We ran r2SCAN+rVV10 on a neutral vacant Sb site in SrMn2Sb2 in P-3m1, trigonal (in the antimony-rich limit) and found that its defect formation enthalpy ΔHf is 3.7 eV. When a random alloy of Mg0.938Mn0.062Te in P63mc is calculated with r2SCAN+rVV10, the mean Mg–Te NN distance is 2.79 Å and the mean Mn–Te NN distance is 2.74 Å. When substitutional Tm on the Ca site in rosiaite-type CaSb2O6 (at the allowed chemical potentials that minimize its formation energy) is calculated with r2SCAN with HSE06 band edges (remark: further charges may be stable), the formation energy (charge +1, Fermi level at VBM) is -2.98 eV. We ran PBE0 on a W–Sc defect pair (W_Hf–Sc_Hf) in m-HfO2 and found that its binding energy (Sc_Hf× + W_Hf•• -> (Sc_Hf–W_Hf)••, energy cost of separating the pair) is 0.17 eV, its binding energy (Sc_Hf′ + W_Hf•• -> (Sc_Hf–W_Hf)•, energy cost of separating the pair) is 0.57 eV, its binding energy (Sc_Hf′ + W_Hf• -> (Sc_Hf–W_Hf)×, energy cost of separating the pair) is 0.32 eV, its binding energy (Sc_Hf′ + W_Hf× -> (Sc_Hf–W_Hf)′, energy cost of separating the pair) is 0.07 eV and its binding energy (Sc_Hf′ + W_Hf′ -> (Sc_Hf–W_Hf)′′, energy cost of separating the pair) is -0.13 eV.